Calculated properties

* cyclo[CH(SiH2)CHCHCHCH] adsorbed on Si/Ti-terminated C54-TiSi2(131) (axes a < b < c): RPBE//rev-vdW-DF2 (remark: the same calculation in rev-vdW-DF2 missed its lab check; an adsorbate has partly split; some starts fell apart, so it may be short-lived) ΔE_form with SiH4, CH4 and H2 gases as the energy reference 6.03 eV
* Al(N(CH3)2)(CH3)/Al3Sc(111) (Al/Sc-terminated): optB88-vdW//rev-vdW-DF2 (remark: the same calculation in rev-vdW-DF2 missed its lab check) E_form using solid Al and CH4, NH3 and H2 gases as references 0.57 eV
* CH3CNCH3* on the Si-terminated RhSi(011) surface (MnP structure type, axes b < a < c): r2SCAN+rVV10//rev-vdW-DF2 (remark: the same calculation in rev-vdW-DF2 missed its lab check) ΔE_form with CH4, NH3 and H2 gases as the energy reference 2.47 eV
* Co(iPr-dad) adsorbed on Co/Si-terminated CoSi(100), iPr-dad: 1,4-diisopropyl-1,4-diazabutadiene: optB88-vdW//rev-vdW-DF2 (remark: the same calculation in rev-vdW-DF2 missed its lab check) E_form using solid Co and CH4, NH3 and H2 gases as references 5.66 eV
* H atom in an interstitial position near the boundary between monoclinic HfO2(001) and amorphous SiO2, 0.6 Å into the monoclinic HfO2 from interface 2, bonded to 1 O at charge +2, bonded to 1 Hf + 1 Si at charge -1, Fermi level at the VBM of monoclinic HfO2, against H2 molecules: DFT (r2SCAN) (remark: one site in one model; a lower state of another sort isn't counted; the H stays a proton, with its electrons on the stack's own atoms; not checked against measurements) formation energy, charge state 0 2.06 eV
* F on O's site in amorphous In-Zn oxide (In:Zn = 1:1), at an O site originally bonded to Zn at 1.93 Å, Zn at 1.95 Å, In at 2.05 Å, Zn at 2.18 Å, Fermi level at the conduction band minimum, against ½F2 and ½O2: HSE06 (relaxed in HSE06) (remark: a learned potential made the glass; not checked against measurements; one site in one model) formation energy of the defect in the +1 charge state -1.21 eV
* C2H5 adsorbate on Co(0001): r2SCAN+rVV10//rev-vdW-DF2 (remark: the same calculation in rev-vdW-DF2 missed its lab check) formation energy ΔEf with respect to gaseous CH4 and H2 0.92 eV
* NiI adsorbate on Ni(111): r2SCAN+rVV10//rev-vdW-DF2 (remark: the same calculation in rev-vdW-DF2 missed its lab check) E_form (ref. Ni(s), HI(g), H2(g)) -1.07 eV
* amorphous indium gallium zinc oxide (In:Ga:Zn = 5:1:6 in atomic ratio) with interstitial oxygen, site forming a peroxide in charge state 0, one O bonded to Ga (1.88 Å) and Zn (1.98 Å), the other to two Zn (1.98 and 2.01 Å), Fermi level at the CBM, relative to ½O2: hybrid DFT (HSE06) (remark: a learned potential made the glass; not checked against measurements, and a related check on crystals missed; one site in one model; includes a lasting rearrangement of the glass) formation energy of the defect in the -2 charge state -0.69 eV
* H-occupied O vacancy in amorphous Ga-Zn oxide with Ga:Zn = 5:1, mean over sites, Fermi level at the conduction band minimum, against ½O2 and ½H2: DFT (r2SCAN) (remark: a learned potential made the glass; not checked against measurements) formation energy of the defect in the +1 charge state 4.00 eV, formation energy of the defect in the -1 charge state 4.68 eV
* O-site F dopant in amorphous InGaZnO (In/Ga/Zn = 4/2/3), O site originally coordinated by three Zn (1.92, 1.99, 2.00 Å) and one In (2.17 Å), EF at the CBM, referenced to ½F2 and ½O2: HISS (remark: a learned potential made the glass; not checked against measurements; one site in one model; includes a lasting rearrangement of the glass) formation energy of the defect in the -1 charge state 0.12 eV
* Al(CH3)2ClF/IrAl(110) with mixed Al/Ir termination: r2SCAN+rVV10//rev-vdW-DF2 (remark: the same calculation in rev-vdW-DF2 missed its lab check; some starts fell apart, so it may be short-lived) formation energy relative to Al(s), CH4(g), HCl(g), HF(g) and H2(g) -3.16 eV
* interstitial N2 in amorphous In-Zn-O (In:Zn = 2:1), void-adjacent site where it sits as molecular N2 in charge state 0, neither N bonded to a metal, EF at the CBM, relative to N2 gas: HISS (remark: a learned potential made the glass; not checked against measurements; without dispersion; one site in one model) formation energy of the defect in the 0 charge state 1.12 eV
* CHNH2 adsorbate on W(110): r2SCAN+rVV10//rev-vdW-DF2 (remark: the same calculation in rev-vdW-DF2 missed its lab check) ΔE_form with CH4, NH3 and H2 gases as the energy reference 0.03 eV
* N_O defect in amorphous InGaZnO4 with a low mass density of 5.24 g cm⁻³, mean over sites, Fermi level at the conduction band minimum, against ½N2 and ½O2: hybrid DFT (HSE06) (remark: a learned potential made the glass; not checked against measurements, and a related check on crystals missed) formation energy of the defect in the +1 charge state 5.90 eV, formation energy of the defect in the -1 charge state 3.77 eV
* RuCp adsorbed on Ru(0001) precovered with 3.9 N per nm², periodic surface cell of 1.02 square nanometres: rev-vdW-DF2 (remark: this method missed its lab check on clean surfaces; the search may have missed a lower arrangement of the layer) E_form (ref. Ru(s), CH4(g), H2(g)) 4.93 eV, E_ads − E_ads(clean surface), positive if weaker -0.02 eV